Calculated properties

| Compound | Space group | Method | Remark | Formation energy [eV atom⁻¹] |
|---|---|---|---|---|
| AlBiSe₂ | C2/c, No. 15 | GGA-PBEsol | - | -0.59 |
| HfZr₂SSe₅ | Cm, No. 8 | rev-vdW-DF2 | - | -1.47 |
| GaAg₃ | Pm3̄m, No. 221 | rSCAN | - | 0.02 |
| Ti₃IrPdIn₃ | P6̄, No. 174 | GGA-PBEsol | - | -0.49 |
| MgZn₇SSe₇ | P3m1, No. 156 | r²SCAN | - | -0.93 |
| RbK₃SeSO₆ | P3m1, No. 156 | r²SCAN+D3(BJ) | - | -1.75 |
| CaSnP2 | I-42d | GGA-PBEsol | - | -0.48 |
| Ca₃SbIBr₂ | P4/mmm, No. 123 | GGA-PBEsol | - | -1.72 |
| quaternary Heusler MnCoNiSn | F4̄3m, No. 216 | PET-OMat-S (machine-learned potential) | - | -0.14 |
| ordered La₂Se₂.₇₅S₀.₂₅ | Pm, No. 6 | N12 | - | -1.97 |
| In₄GaAsSb₄ | Imm2, No. 44 | r²SCAN+D3(BJ) | doubtful: it includes the strain energy of another functional's geometry | -0.22 |
| Hf₂TiS₂Se₄ | P3m1, No. 156 | GGA-PBEsol | doubtful: it includes the strain energy of another functional's geometry | -1.34 |
| SnSi₅ | I4̄m2, No. 119 | WC | - | 0.09 |
| Ti₄CuAg | P4/mmm, No. 123 | GGA-PBEsol | - | -0.11 |
| lanthanum orthoantimonate (LaSbO₄) | Cmmm, No. 65 | LDA | - | -2.50 |
| Ag2GaSn | P4/mmm | MACE-MPA-0 (machine-learned potential) | - | 0.04 |
| Ca₂Zn₃Se₃TeS | Cm, No. 8 | GGA-PBEsol | - | -1.04 |
| Ca6S5 | C2/m | LDA | doubtful: it includes the strain energy of another functional's geometry | -2.08 |
| V₅Pt | C2/m, No. 12 | RPA@r²SCAN | - | -0.30 |
| LiSr₂LaSe₄ | P2/m, No. 10 | GGA-PBEsol | - | -1.86 |
| cobalt(II) metaphosphate (CoP₂O₆) | P3̄1m, No. 162 | HSE06 | not the ground state | -2.00 |
| CrWCu8 | P2/m | r²SCAN | - | 0.21 |
| HfV2SSe5 | P3m1 | LDA | doubtful: it includes the strain energy of another functional's geometry | -0.91 |
| Ga₂Se₅ | I4/m, No. 87 | r²SCAN+D3(BJ)-ATM | - | -0.46 |